crystal & case & method & remark & result \\
\hline
a-HfO$_2$ surface covered with fluorine at 6.7 atoms/nm² & reaction Hf(NMe2)4 → Hf(NMe2)3* + NMe2* (Hf(NMe2)4 = tetrakis(dimethylamido)hafnium), surface cell area 1.19 nm², p = 10 Pa & transition-state theory on ωB97M-V//r2SCAN+rVV10 & r2SCAN+rVV10 missed its lab check on sticking probabilities; a lower path may exist; one patch of a glass that a learned potential made; the product can fall back, so it assumes a further step that takes 1 s; the saddle may be that of another motion; the slab has a lower form & log10 of the net rate per site in s⁻¹ at 150 °C, for this reaction in the absence of competing ones -2.0; log10 of the net rate per site in s⁻¹ at 250 °C, for this reaction in the absence of competing ones 1.3; log10 of the net rate per site in s⁻¹ at 350 °C, for this reaction in the absence of competing ones 2.3; log10 of the net rate per site in s⁻¹ at 450 °C, for this reaction in the absence of competing ones 2.1 \\
methylated amorphous SiO$_2$ with 2.8 Si-CH$_3$/nm² and 1.4 OH/nm² (model of SiOCH) & reaction O-H* + Ir(MeCp)(chd) → O-Ir(chd)* + MeCpH (Ir(MeCp)(chd) = (1,3-cyclohexadiene)(methylcyclopentadienyl)iridium) at a full inhibitor layer of (dimethylamino)trimethylsilane (bound by SiMe3(NMe2) + H* → SiC3H9* + C2H7N; 0.7 per nm²), surface cell area 1.45 nm², p = 10 Pa & transition-state theory on optB88-vdW//r2SCAN+rVV10 & not checked against measurements; one patch of a glass that a learned potential made; the slab may have a lower form; with estimated vibrations & log10 of the net rate per site in s⁻¹ at 150 °C, for this reaction in the absence of competing ones -11.2; log10 of the net rate per site in s⁻¹ at 250 °C, for this reaction in the absence of competing ones -8.6; log10 of the net rate per site in s⁻¹ at 350 °C, for this reaction in the absence of competing ones -7.2 \\
bare TiN(100) & reaction [C4H7O2]* + MoO2Cl2 → Cl* + [C4H7O2]MoO2Cl* at a full inhibitor layer of butanoic acid (bound by nPrCOOH → C4H7O2* + ½ H2; 5.6 per nm²), 1.78 nm² cell, gas at 10 Pa & transition-state theory on optB88-vdW//r2SCAN+rVV10 & not checked against measurements; from a constrained structure, not a true saddle; in the adsorbed product the ligand only bridges to the surface; the adsorbed precursor is ionized, so this holds only at about one per cell; the constraint may raise the top; the product can fall back, so it assumes a further step that takes 1 s; with estimated vibrations & log10 of the net rate per site in s⁻¹ at 250 °C, for this reaction in the absence of competing ones -19.9; log10 of the net rate per site in s⁻¹ at 400 °C, for this reaction in the absence of competing ones -18.8; log10 of the net rate per site in s⁻¹ at 550 °C, for this reaction in the absence of competing ones -18.2 \\